DFT results

Formula	Case	Functional	Remark	Shortest bond length Mo-N [Å]	Longest bond length Mo-N [Å]	Bond length Mo-O (to the surface) [Å]	Height above the adsorbate-free surface's top heavy atom [Å]
α-cristobalite SiO2 (101) with silanol number αOH = 4.9 nm⁻² (single silanols)	Mo atom (in C12H31MoN4; bonded to 4 N, and to O of the surface) of the adsorbed product of the step O-H* + Mo(NtBu)2(NMe2)2 → O-Mo(NtBu)(NHtBu)(NMe2)2*, coverage 0.61 per nm²	r2SCAN+rVV10	the product may have lower forms	1.75	2.03	2.05	2.2